crystal	case	functional	remark	result
bilayer NbNi2Te3	-	r2SCAN+rVV10	this method failed a lab check: work of separation	reversible work of separation per unit interface area 0.356 J/m2
Ho in contact with SiGe (110)	-	r2SCAN meta-GGA	-	interfacial energy per unit area (γ_int) -1.89 J/m2
Sc5Si3 (10-10) (P63/mcm)/Si3N4 (10-10) (P63/m)	-	r2SCAN+rVV10	-	shortest interfacial contact distance 2.22 Å; dipole-induced potential shift at the interface -1.71 eV
amorphous Dy0.9Si0.1O1.55/SiGe interface	-	dielectric-dependent PBE0	a learned potential made the glass; this method failed its lab check; 4f levels left out	theoretical E_g (insulator) 5.626 eV
CaSi in contact with Si (001), with Te segregated at the interface	-	r2SCAN with HSE06 band edges	this method failed its lab check	n-type barrier height 0.31 eV; p-type barrier height 0.81 eV
amorphous Ba0.7Si0.3O1.3/GaN interface	-	r2SCAN with hybrid band edges	a learned potential made the glass; this method failed a lab check: barrier for electrons	electron barrier height 1.608 eV
NbAu2 (10-10) (P6/mmm)/Cs2ZrCl6 (111) (Fm-3m)	-	r2SCAN+rVV10	-	shortest interfacial contact distance 2.55 Å; dipole-induced potential shift at the interface 1.05 eV
As_Si at the TiN(111)/Si(111) interface	1.95×10¹⁴ atoms/cm²	r2SCAN meta-GGA	the reference site may not be converged; a lone dopant may differ; an idealized interface; this method failed its lab check	impurity energy at the interface relative to the Si interior -0.98 eV
ZrNi3 (10-10) (P63/mmc) on Si2N2O (010) (Cmc21)	-	r2SCAN+rVV10 with HSE06 band edges	this method failed a lab check: a barrier's change between two metals on one substrate	n-type barrier height 3.84 eV; p-type barrier height 2.81 eV
I4/mmm Pt2Si(101) on I-42d CuBS2(110)	-	r2SCAN+rVV10 with HSE06 band edges	this method failed a lab check: a barrier's change between two metals on one substrate	n-type barrier height 1.53 eV; p-type barrier height 1.20 eV
MgS1−xTex (x = 0.5)/MgS0.125Se0.3125Te0.5625 interface, (001) orientation, at the in-plane lattice constant of GaSb	-	HSE06 + SOC	-	conduction band offset of MgS0.125Se0.3125Te0.5625 with respect to MgS0.5Te0.5 -0.032 eV; valence band offset of MgS0.5Te0.5 with respect to MgS0.125Se0.3125Te0.5625 -0.093 eV; theoretical bandgap of MgS0.5Te0.5 2.958 eV; theoretical bandgap of MgS0.125Se0.3125Te0.5625 2.833 eV
film of CdGeAs2 (100) (I-42d) on CdS (100) (F-43m), lattice match 2	-	r2SCAN+rVV10 with HSE06 band edges	not checked against measurements	valence band offset of CdGeAs2 with respect to CdS 1.19 eV; conduction band offset of CdGeAs2 with respect to CdS -0.47 eV
film of ZnS (110) (F-43m) on AlP (110) (F-43m)	-	r2SCAN+rVV10 with dielectric-dependent hybrid r2SCAN band edges	-	valence band offset of ZnS with respect to AlP -0.82 eV
Al3Sc(111) on TiO2(001) (anatase structure)	-	r2SCAN+rVV10	this method failed its lab check	interfacial cleavage energy 1.59 J/m2; work of adhesion (lesser of the work of separation and twice the metal surface energy) 1.59 J/m2; angle of contact 87 °
two-layer La2GeI2 (bulk space group 166)	-	r2SCAN+rVV10	this method failed a lab check: normal stiffness	normal traction–separation stiffness 30.0 GPa/nm
P42/mnm MgF2(101) on Fm-3m Ir(111)	-	r2SCAN+rVV10	this method missed its lab check	out-of-plane high-frequency dielectric constant of the film 1.98
LaPb3 (100) (Pm-3m)/Sb2S3 (100) (Pnma)	-	r2SCAN+rVV10	-	shortest interfacial contact distance 2.84 Å; dipole-induced potential shift at the interface -1.20 eV
P-3m1 Ca(OH)2(0001) on P42/mnm RuO2(100)	-	r2SCAN+rVV10	this method missed its lab check	out-of-plane high-frequency dielectric constant of the film 2.49
Ta2Ni (101) (I4/mcm)/Cu2HgSiS4 (010) (Pmn21)	-	r2SCAN+rVV10	-	shortest interfacial contact distance 2.20 Å; dipole-induced potential shift at the interface -0.82 eV
TiSi2 (001) (Fddd)/In4Sn3O12 (001) (P-1)	-	r2SCAN+rVV10	this method failed a lab check: work of separation	work of separation (WoS) 2.29 J/m2
I4/mmm ZrH2(112) on Pbca HfO2(001)	-	r2SCAN+rVV10	this method failed a lab check: work of separation	work of separation (WoS) 1.67 J/m2
Ni5Ge3 (001) (C2)/Al (100) (Fm-3m)	-	r2SCAN+rVV10	-	work of separation (WoS) 3.19 J/m2; shortest interfacial contact distance 2.33 Å; CPD 0.38 eV
substitutional Sb on the Ge site at the GeO2/Ge(111) interface	1.79×10¹⁴ atoms/cm²	HSE06 hybrid DFT	another sort of site lies lower; includes band bending; an idealized interface; this method failed its lab check	electron potential energy step due to the dopant, GeO2 side minus Ge side -0.44 eV
F-43m CdS(110) on P-4m2 AlGaAs2(100) [zincblende (110)], fit 3	-	HSE06 hybrid DFT	this method missed its lab check	valence band offset of CdS with respect to AlGaAs2 -1.28 eV; conduction band offset of CdS with respect to AlGaAs2 -0.93 eV